Simulation summary

tetragonal ZrTa4 (space group I4/m, no. 87), Nb dopant on a Ta site, 1 of 20 replaced by HSE06 => substitution energy -0.07 eV
alpha-cristobalite germanium oxide, Pt dopant on a Ge site, 1 of 8 replaced by r2SCAN => substitution energy 6.20 eV
Al (space group Immm), Ir substituting for Al, 1 in 48 by PBEsol (remark: doubtful) => substitution energy -1.92 eV
tetragonal Pd3ZnIn2 (space group P4/mmm, no. 123), Cu dopant on a Pd site (next to 4 In, 6 Pd and 4 Zn), 1 of 12 replaced by PBEsol (remark: doubtful) => substitution energy 0.99 eV
hcp metallic silver, substitutional Na dopant, 1 of 36 replaced by HSE06 => substitution energy 0.03 eV
monoclinic FeCo6Al5 (space group C2/m, no. 12), Hg dopant on an Al site (site 3 of 3), 1 of 15 replaced by PBEsol => substitution energy 2.78 eV
hexagonal Au3Ag3Ga (space group P6_3/m, no. 176), Pb dopant on a Ga site, 1 of 4 replaced by HSE06 => substitution energy 0.59 eV
Ruddlesden-Popper Ba2ZrO4 (space group I4/mmm), Sr substituting for Ba, 1 in 10 by PBEsol => substitution energy 0.09 eV
trigonal Pt2Al3 (space group P-3m1, no. 164), Sc dopant on a Pt site, 1 of 18 replaced by OFR2 (remark: doubtful: it includes the strain energy of another functional's geometry) => substitution energy 3.73 eV
trigonal Ni2In3 (space group P-3m1, no. 164), Ir dopant on a Ni site, 1 of 12 replaced by HSE06 => substitution energy -0.12 eV
tetragonal Sn4BiTe5 (space group I4/m, no. 87), Se dopant on a Te site (next to 1 Bi and 5 Sn), 1 of 15 replaced by HSE06 => substitution energy -0.15 eV
Ti5Pt3Ni2Ge5 (space group C2), P substituting for Ge (site 1 of 3), 1 in 10 by r2SCAN => substitution energy 0.10 eV